| compound | space group | functional | mixing energy relative to PbClI and SnClI in the C2/m structure [meV/atom] |
|---|---|---|---|
| SnPb3Cl4I4 | P1 | DFT-LDA | 0.212 |